PET-OMat-S (machine-learned potential) predicts that trigonal Cd₃S₂Se₄Zn₃ (P3m1) (uniaxial ε_[1-100] = +1.6%, ε_⊥ = 0) has a lowest optical-branch frequency at the BZ center (negative for an imaginary mode) of 26.05 cm⁻¹.

PBEsol gives trigonal lead cadmium tin selenide (Pb₄CdSnSe₆) (P-3m1) a lowest optical-branch frequency at the BZ center (negative for an imaginary mode) of 29.45 cm⁻¹.